r2SCAN+rVV10 on rescaled r2SCAN geometries gives one Br atom captured by the Hf monovacancy in hafnium nitride HfN [Fm-3m] (Br next to 6 N and 4 Hf) (remark: not checked against measurements; the small cell strains the interstitial, raising its energy) a binding energy of interstitial bromine to the vacancy excluding ZPE (positive for attraction) of 5.26 eV and an Eb(Br–vacancy) for interstitial Br (positive = bound, incl. r²SCAN ZPE) of 5.27 eV.